DFT results

Calculations on monoclinic BiScO4 (bismuth scandium oxide) in P2/c, monoclinic with r2SCAN meta-GGA yield an incompressibility of 151 GPa. With r2SCAN meta-GGA, we obtain for RbWO3 in Pm-3m an incompressibility of 220 GPa. With r2SCAN+rVV10, we obtain for Ba6Mg2Sb2Te5 in R-3m an incompressibility of 35 GPa. Calculations on trigonal Ta4Si2C3 in P-3m1, trigonal with r2SCAN meta-GGA yield an incompressibility of 247 GPa. With r2SCAN meta-GGA, we obtain for tetragonal CuZn2GaTe4 (copper zinc gallium telluride) in I-42m, tetragonal an incompressibility of 52 GPa. With r2SCAN+rVV10, we obtain for NaCaSb in P-62m an incompressibility of 36 GPa. Calculations on monoclinic Ta-W compound Ta2W5 in C2/m, monoclinic with r2SCAN meta-GGA yield an incompressibility of 285 GPa. Calculations on rhombohedral Ta3V3MoSe14 (tantalum vanadium molybdenum selenide) in R3, rhombohedral with r2SCAN+D4 yield an incompressibility of 39 GPa. With r2SCAN meta-GGA, we obtain for triclinic Ga5V4O16(AsO4)·H2O in P1, triclinic an incompressibility of 14 GPa. Calculations on triclinic Rb6Fe6SnSi17O48 in P1, triclinic with r2SCAN+U yield an incompressibility of 39 GPa. Calculations on cubic Ca6HfO8 (calcium hafnium oxide) in Fm-3m, cubic with r2SCAN meta-GGA yield an incompressibility of 109 GPa. With GGA-PBEsol, we obtain for LuAP (LuAlO3) an incompressibility of 212 GPa. Calculations on VS2 in I-4m2 with r2SCAN meta-GGA yield an incompressibility of 49 GPa. With r2SCAN meta-GGA, we obtain for monoclinic VO(AsO4) in Cc, monoclinic an incompressibility of 53 GPa. With r2SCAN+U, we obtain for tetragonal CrIrWO6 (chromium iridium tungsten oxide) in P4_2nm, tetragonal an incompressibility of 245 GPa. Calculations on triclinic Gd16CoSi7O40 in P1, triclinic with r2SCAN meta-GGA yield an incompressibility of 137 GPa. With GGA-PBEsol, we obtain for tetragonal HfZrGe2O8 in I-4, tetragonal an incompressibility of 227 GPa. With r2SCAN meta-GGA, we obtain for orthorhombic Ba4Lu6O13 (barium lutetium oxide) in Iba2, orthorhombic an incompressibility of 107 GPa. Calculations on monoclinic Sc4V6C9 (scandium vanadium carbide) in P2/m, monoclinic with r2SCAN meta-GGA yield an incompressibility of 223 GPa. With r2SCAN meta-GGA, we obtain for tetragonal YMg5Si (yttrium magnesium silicide) in P4/nmm, tetragonal an incompressibility of 52 GPa. With r2SCAN meta-GGA, we obtain for tetragonal Li3NbO4 (lithium niobium oxide) in I-42m, tetragonal an incompressibility of 65 GPa. Calculations on rhombohedral KLiTlMgSbSe4 in R3m, rhombohedral with r2SCAN+rVV10 yield an incompressibility of 39 GPa. Calculations on Cs2BeAlTiO4(AsO4) in Pc with r2SCAN meta-GGA yield an incompressibility of 47 GPa. With r2SCAN meta-GGA, we obtain for Li2MgO2 in P42/nmc an incompressibility of 94 GPa. With r2SCAN+rVV10, we obtain for W3TeSe5 in Cm an incompressibility of 48 GPa. Calculations on Th2CAs in Fd-3m with r2SCAN+rVV10 yield an incompressibility of 129 GPa. With GGA-PBEsol, we obtain for hexagonal TiVSi (titanium vanadium silicide) in P-62m, hexagonal an incompressibility of 173 GPa. With r2SCAN meta-GGA, we obtain for trigonal GaTaW8Se3S15 in P-3m1, trigonal an incompressibility of 36 GPa. Calculations on monoclinic PbAl2O4 (lead aluminum oxide) in Cm, monoclinic with r2SCAN meta-GGA yield an incompressibility of 96 GPa. With r2SCAN+rVV10, we obtain for Sr2Eu2Te3 in R-3m an incompressibility of 29 GPa. Calculations on monoclinic C4N5S3 in P2_1/c, monoclinic with r2SCAN+rVV10 yield an incompressibility of 20 GPa. With r2SCAN+rVV10, we obtain for Cs2NdDySe2S2 in Pm an incompressibility of 43 GPa.